First-principles data

## wurtzite BP (P63mc), B-site Li, substituted fraction x = 1/24
hybrid DFT (HSE06) results
remark: doubtful: it includes the strain energy of another functional's geometry
substitution energy: 4.42 eV